Calculated properties

According to r2SCAN+rVV10 with HSE06 band edges, Cmcm ScGe(001) on P3121 Te(10-10), fit 2 (remark: this method failed a lab check: a barrier's change between two metals on one substrate) has a Schottky barrier to the conduction band of 0.437 eV and a Schottky barrier to the valence band of -0.0252 eV.

At the r2SCAN+rVV10 with HSE06 band edges level, P-6m2 MoP(10-10) on Pmc21 ScAlN2(010) [wurtzite (10-10)] (remark: this method failed a lab check: a barrier's change between two metals on one substrate) shows a Schottky barrier to the conduction band of 1.09 eV and a Schottky barrier to the valence band of 3.12 eV.

According to r2SCAN+rVV10 with HSE06 band edges, NdPt2(111) [Fd-3m] deposited on La2SiO5(010) [P21/c] (remark: this method failed a lab check: a barrier's change between two metals on one substrate; 4f levels left out) has a Schottky barrier to the conduction band of 2.25 eV and a Schottky barrier to the valence band of 4.00 eV.

According to r2SCAN+rVV10 with HSE06 band edges, Pt(100) [Fm-3m] deposited on Ba4Sb2O(001) [I4/mmm] (remark: this method failed a lab check: a barrier's change between two metals on one substrate) has a Schottky barrier to the conduction band of 0.204 eV and a Schottky barrier to the valence band of 0.752 eV.

According to r2SCAN+rVV10 with HSE06 band edges, Mo(110) on top of YAlO3(100) (orthorhombic perovskite type) has a Schottky barrier to the conduction band of 2.99 eV.

According to r2SCAN with HSE06 band edges, a Zr5Si3/CdTe(001) Schottky junction (remark: this method failed a lab check: a barrier's change between two contacts on one III–V crystal; this method failed a lab check: a barrier's change between two nitrides or other such compounds on Si or Ge) has a Schottky barrier to the conduction band of 0.350 eV and a Schottky barrier to the valence band of 0.893 eV.

According to r2SCAN+rVV10 with HSE06 band edges, Ni2Si(001) [Pnma] deposited on MgWO4(110) [P2/c] (remark: this method failed a lab check: a barrier's change between two metals on one substrate) has a Schottky barrier to the conduction band of 1.03 eV and a Schottky barrier to the valence band of 3.78 eV.

According to r2SCAN+rVV10 with HSE06 band edges, Nb(100) [Im-3m] deposited on Y2Ti2O7(100) [Fd-3m] (remark: this method failed a lab check: a barrier's change between two metals on one substrate) has a Schottky barrier to the conduction band of 0.380 eV and a Schottky barrier to the valence band of 4.12 eV.

At the r2SCAN+rVV10 with HSE06 band edges level, Ag(110) [Fm-3m] deposited on LaScO3(001) [Pnma] (remark: this method failed a lab check: a barrier's change between two metals on one substrate) shows a Schottky barrier to the conduction band of 2.99 eV and a Schottky barrier to the valence band of 2.85 eV.

According to r2SCAN+rVV10 with HSE06 band edges, Fm-3m VN(100) on Pm-3m RbCaF3(100) (remark: this method failed a lab check: a barrier's change between two metals on one substrate) has a Schottky barrier to the conduction band of 2.60 eV and a Schottky barrier to the valence band of 6.12 eV.

According to r2SCAN+rVV10 with HSE06 band edges, TiGa3(101) [I4/mmm] deposited on Rb2S(111) [Fm-3m], fit 2 (remark: this method failed a lab check: a barrier's change between two metals on one substrate) has a Schottky barrier to the conduction band of 0.706 eV and a Schottky barrier to the valence band of 2.25 eV.

According to r2SCAN+rVV10 with HSE06 band edges, YSi2(10-10) [P6/mmm] deposited on BaSiO3(001) [P212121] (remark: this method failed a lab check: a barrier's change between two metals on one substrate) has a Schottky barrier to the conduction band of 1.96 eV and a Schottky barrier to the valence band of 4.50 eV.